When Co4Ni in #71 (+1.6% biaxial strain in the (100) plane, other dimensions held) is calculated with BEEF-vdW, the calculated band-gap energy is 0.00 eV.
When MnTiVO4 in Cm is calculated with r²SCAN, the lattice constant a is 10.55 Å, the lattice parameter b is 2.967 Å, the c lattice constant is 5.419 Å, the density ρ is 4.885 g/cm^3, the avg. NN distance r_NN is 1.988 Å and the angle between the a and c axes of the conventional cell is 119.3 °.
We ran WC on antiperovskite Ba3OSn in #221 (-3% uniaxial strain along [001]) and found that its wavenumber of the lowest-lying optical phonon at the Brillouin zone centre (negative if imaginary) is 37.66 cm⁻¹.
When O6PbTeZn in #149 is calculated with PBEsol, the ΔE_f is -1.11 eV/atom.
We ran PBEsol on W3Sn in Pm-3n and found that its density of states within about 0.2 eV of the Fermi energy is 0.534 states/eV per atom, its G_VRH is 116.9 GPa, its E_VRH is 305.2 GPa, its single-crystal elastic constant C11 is 482.4 GPa, its single-crystal elastic constant C12 is 150.2 GPa and its single-crystal elastic constant C44 is 92.18 GPa.
We ran r2SCAN+rVV10 on GeNb3Ni2Si3 in #8 and found that its ΔE_f is -0.52 eV/atom.
When Mn2NiPdPt2Ru2 in #12 (on the lattice of Fe2Pt2PdMn2Ni) is calculated with PBEsol, the bulk modulus B is 262 GPa.
When PdV5 in #123 is calculated with v2-sregTM, the density of states within about 0.2 eV of the Fermi energy is 1.097 states/eV per atom.
When Zr4AuC2As in P-6m2 is calculated with PET-OMat-S (machine-learned potential) (remark: without LO-TO splitting), the highest Γ-point phonon frequency is 501 cm⁻¹.
When Mo2VSi2 in P4/mbm is calculated with PET-OMAD-S (machine-learned potential), the ΔE_f is -0.40 eV/atom.
We ran r2SCAN+D3(BJ) on C4Cl6Ge2O4Ru in #14 (at 4 GPa) (remark: doubtful) and found that its directional harmonic mean hole mass ⟨1/m_h*⟩⁻¹ is 3.123 m0.
We ran PBEsol on Ti2TaV3C4 in P-3m1 (at 8 GPa) and found that its calculated band-gap energy is 0.00 eV.